At the DFT-r2SCAN level, ordered Pb2CdSe1.5S1.5 in Pmmn, orthorhombic (2 + 2 superlattice) shows a hole eff. mass (directional harmonic avg.) of 0.266 m₀.